Simulation summary

| crystal | space group | system | theory | remark | mean atomic volume [Å3/atom] |
|---|---|---|---|---|---|
| Ra4SO3 | C2/m | - | r2SCAN | - | 27.5 |
| lutetium tantalum arsenide LuTaAs2 | P63/mmc | - | r2SCAN | - | 19.8 |
| intermetallic MgPt2Al | I4/mmm | - | TPSS | - | 14.9 |
| SrPbBrCl3 | Pmm2 | - | r²SCAN+rVV10 | - | 29.3 |
| lithium hydroselenide | R3m | - | r2SCAN | doubtful: it relaxed to a cell whose proportions differ from the given one's by over 8% | 18.7 |
| intermetallic Ti2TaW5 | C2/m | - | PBEsol | - | 15.8 |
| intermetallic MnCoIrSn | Pmmm | - | LDA | - | 13.8 |
| SnGe2STe2 | P3m1 | P = 2 GPa | r2SCAN | - | 25.8 |
| magnesium mercury sulfide Mg3HgS4 | P-43m | - | PBEsol | - | 23.2 |
| intermetallic SrRh2Sn2 | I4/mmm | - | r2SCAN | - | 22.7 |
| CaC2N2Se2 | C2/c | - | r2SCAN | - | 18.9 |
| nickel gallium silicide Ni2GaSi | P63/mmc | - | r2SCAN | - | 12.1 |